Calculated properties

Calculations on Zn incorporated on the Zr sublattice in Ruddlesden-Popper Ba2ZrO4 (1/5 substitution) with PET-OMat-S+D3(BJ) (machine-learned potential) yield a substitution energy of 9.40 eV.
Calculations on a neutral Hf-site vacancy in HfAuAg in P4/nmm (calculated in a cell of 24 atoms) with vdW-DF-cx yield a density of states within about 0.4 eV of the Fermi level of 0.520 states/eV per atom.